reaction Ti(N(CH3)2)N* → Ti(N(CH3)2)* + N* on N/Ti-terminated TiN(100); r²SCAN+rVV10//rev-vdW-DF2 (remark: the same calculation in rev-vdW-DF2 missed its lab check); activation energy (E_a) relative to the adsorbed reactant state 3.39 eV
decomposition of adsorbed Al(CH₃)₃Cl to adsorbed Al(CH₃)₂Cl and adsorbed CH₃ on Al/Sc-terminated Al₃Sc(111); rev-vdW-DF2 (remark: this method missed its lab check; an adsorbate has partly split); activation energy (E_a) relative to the adsorbed reactant state 0.49 eV
CH₃N* → CH₃* + N* on Mo(110); r²SCAN+rVV10//rev-vdW-DF2 (remark: the same calculation in rev-vdW-DF2 missed its lab check); activation energy (E_a) relative to the adsorbed reactant state 1.65 eV
decomposition of the PH adsorbate to H and P adatoms on ruthenium (0001); rev-vdW-DF2 (remark: this method missed its lab check); activation energy (E_a) relative to the adsorbed reactant state 0.12 eV
surface dissociation step AlFI₂* + * → AlFI* + I* on Al/Co-terminated CoAl(110); RPBE//rev-vdW-DF2 (remark: an adsorbate has partly split); activation energy (E_a) relative to the adsorbed reactant state 0.14 eV
CH₃CH₂CH₂* → CH₃CH₂CH* + H* on Ir(111); r²SCAN+rVV10//rev-vdW-DF2 (remark: the same calculation in rev-vdW-DF2 missed its lab check); activation energy (E_a) relative to the adsorbed reactant state 0.20 eV
the reaction Mo(CO)6* → Mo(CO)5* + CO* on Si-terminated tetragonal MoSi2(112); rev-vdW-DF2 (remark: this method missed its lab check); activation energy (E_a) relative to the adsorbed reactant state 0.68 eV; apparent activation barrier, referenced to the gas-phase reactant 0.14 eV
scission of surface-bound SiI(CH₃)₃ into surface-bound SiI(CH₃)₂ and CH₃ on Cu(111); r²SCAN+rVV10//rev-vdW-DF2 (remark: the same calculation in rev-vdW-DF2 missed its lab check; only an estimate, as no saddle converged); activation energy (E_a) relative to the adsorbed reactant state 0.93 eV; apparent activation barrier, referenced to the gas-phase reactant 0.08 eV
reaction cyclo[CH2CHCHCHCHCH]* → C6H6* + H* on Si-terminated C54-TiSi2(111); optB88-vdW//rev-vdW-DF2 (remark: the same calculation in rev-vdW-DF2 missed its lab check); activation energy (E_a) relative to the adsorbed reactant state 0.55 eV
δ-Ni₂Si(100) (axes b < a < c), Ni-terminated: cyclo[CH₂CH₂CH₂CH₂CH₂]* → cyclo[CH₂CH₂CH₂CH₂CH]* + H*; optB88-vdW//rev-vdW-DF2 (remark: the same calculation in rev-vdW-DF2 missed its lab check); activation energy (E_a) relative to the adsorbed reactant state 0.96 eV; apparent activation barrier, referenced to the gas-phase reactant 0.20 eV
AlH(CH₃)₂Br* → Al(CH₃)₂Br* + H* step on the Al-terminated γ-TiAl(110) slab; optB88-vdW//rev-vdW-DF2 (remark: the same calculation in rev-vdW-DF2 missed its lab check; a bond is so stretched that an adsorbate may be little more than its pieces; the saddle has no imaginary mode on a rigid slab); activation energy (E_a) relative to the adsorbed reactant state 0.00 eV
bond scission of adsorbed AlH(CH₃)₂F that gives AlH(CH₃)F* and CH₃* on the Al-terminated (110) surface of Al₃Ti; rev-vdW-DF2 (remark: this method missed its lab check); activation energy (E_a) relative to the adsorbed reactant state 0.22 eV
CO(ads) → C(ads) + O(ads) on Pt(111); r²SCAN+rVV10//rev-vdW-DF2 (remark: the same calculation in rev-vdW-DF2 missed its lab check); activation energy (E_a) relative to the adsorbed reactant state 3.54 eV; apparent activation barrier, referenced to the gas-phase reactant 1.39 eV
CO₂* → CO* + O* on Rh(111); rev-vdW-DF2 (remark: this method missed its lab check); activation energy (E_a) relative to the adsorbed reactant state 0.49 eV; apparent activation barrier, referenced to the gas-phase reactant 0.31 eV
dissociation of adsorbed HCl into adsorbed Cl and H on Co/Si-terminated CoSi(100); r²SCAN+rVV10//rev-vdW-DF2 (remark: the same calculation in rev-vdW-DF2 missed its lab check; the slab's lower magnetic state isn't used); activation energy (E_a) relative to the adsorbed reactant state 0.09 eV; apparent activation barrier, referenced to the gas-phase reactant -0.48 eV
the reaction CH2CH* → C2H2* + H* on Al-terminated RuAl(100); r²SCAN+rVV10//rev-vdW-DF2 (remark: the same calculation in rev-vdW-DF2 missed its lab check); activation energy (E_a) relative to the adsorbed reactant state 1.27 eV